First-principles data

According to GGA-PBEsol, RuRhTe4 (P21/c) has a V/N of 21.8 A^3/atom.